According to r²SCAN, BaBe2(PO4)2 (space group P-3) has a density of 3.48 g/cm^3, a decomposition energy ΔEd (compound minus competing phases) of -67 meV per atom and a cohesive energy of 5.94 eV per atom. When BaBe2(PO4)2 (minjiangite, P6/mmm) is measured, the density is 3.49 g/cm³ (single crystal, calculated from X-ray cell).
At the r²SCAN level, SrNi4Cu (space group P-6m2) shows an enthalpy of formation of 0.0 eV per atom.
At the r²SCAN level, BaAgAl2Sn (space group P4/nmm) shows a density of 5.47 g/cm^3, a decomposition energy ΔEd (compound minus competing phases) of 41 meV per atom, a cohesive energy of 3.41 eV per atom and a Fermi-level density of states of 0.38 per eV per atom.
At the r2SCAN+rVV10 level, GaPoI (space group R3m) shows an enthalpy of formation of -0.4 eV per atom.
At the r2SCAN+U level, MnSeO3 (space group Cc) shows a magnetic moment per atom of 0.0 μB/atom.
At the r2SCAN+rVV10 level, K3Ag3Bi2 (space group R-3m) shows a magnetic moment per atom of 0.0 μB/atom.
According to r2SCAN+rVV10, RbAuSe2 (space group P4/mbm) has a calculated minimum vertical gap between the valence and conduction bands of 1.46 eV.
At the r²SCAN level, full-Heusler Ru2CrSi shows an enthalpy of formation of -0.5 eV per atom.